DFT results

Compound & System & Method & Zr-centred 4d character of the orbital holding the additional electron in the fragmented anion [%] & Zr-centred 5s character of the orbital holding the additional electron in the fragmented anion [%] & F-centred 2p character of the orbital holding the additional electron in the fragmented anion [%] & r$_{rms}$ of the excess-electron orbital (fragmented anion) [Å] \\
\hline
gaseous ZrF4(AsH3) & name: (arsine)tetrafluorozirconium & ωB97M-V//ωB97X-D3(BJ) & 59 & 32 & 6 & 1.8 \\